Crystal, Symmetry, System, Method, Remark, Result
Sr3BeN2O(110) surface, "P4/mmm, #123", thickness t = 13.2 Å, DFT (r2SCAN), -, surface energy 0.61 J/m2
BaCa2Mg intermetallic, "P4mm, #99", "(110) surface, thickness t = 8.7 Å", r2SCAN+SOC, doubtful, density of states within about 0.2 eV of the Fermi level 1.272 states/eV per atom
Sc5Cu4Al, -, "(101) film, about 13 Å thick ({510} on the underlying cubic axes), with Au for the outermost Cu", hybrid DFT (HSE06), -, density of states within about 0.2 eV of the Fermi level 0.497 states/eV per atom; spin polarisation near the Fermi level 0.83 %; largest spin moment on one atom 0.244 μB
YCu4Zn2 intermetallic, "I4/mmm, #139", "(101) surface, thickness t = 7.8 Å", vdW-DF3-opt1, -, work function 4.78 eV
dicalcium magnesium disilicate (Ca2MgSi2O7), "P-42_1m, #113", "Au replacing Mg, 1 out of 4", DFT (PBEsol), -, net spin moment of the cell 1 μB; largest spin moment on one atom 0.317 μB
AlIn2GaSe2S2, "Cm, #8", -, DFT-LDA, doubtful: it relaxed to a cell whose proportions differ from the given one's by over 8%, mean electron mass 0.25 m_e
Zr4NbC4 (zirconium niobium carbide), "I4/m, #87", "(001) surface, thickness t = 4.7 Å", DFT (PBEsol), -, computed band gap 0.00 eV
ZrPt6Zn5 intermetallic, "Cmmm, #65", "(010) surface, thickness t = 6.0 Å", DFT (r2SCAN), -, computed band gap 0.00 eV
WC-type ruthenium monoboride, -, -, rSCAN, -, density of states within about 0.4 eV of the Fermi level 0.289 states/eV per atom
In5PAsSb3, Imm2, -, PET-OMAD-S (machine-learned potential), -, elastic Debye temperature 205.8 K
BaSr2CaTe4 (barium strontium calcium telluride), "P2/m, #10", -, DD-r2SCANH, -, computed widest gap near the Fermi level 2.886 eV; computed gap between filled and empty levels 2.886 eV
ScAlV2O8, I-4m2, -, SCAN, doubtful: it includes the strain energy of another functional's geometry, energy of formation -2.92 eV/atom
Be2Cl3I, "Cm, #8", "Ga replacing Be, 1 out of 12", rVV10, -, net spin moment of the cell 1 μB; largest spin moment on one atom 0.290 μB
TaCoCuAl intermetallic, "P4mm, #99", "(110) surface, thickness t = 8.0 Å", DFT (PBEsol), -, density of states within about 0.2 eV of the Fermi level 0.736 states/eV per atom
CaLaAuZn, F-43m, "Ag substituting for Au, 1 in 8", DFT (r2SCAN), -, density of states within about 0.4 eV of the Fermi level 0.653 states/eV per atom
ZnMoF6 (zinc molybdenum fluoride), "C2/m, #12", "two-dimensional crystal, 1-layer", rVV10, -, ionization energy 6.35 eV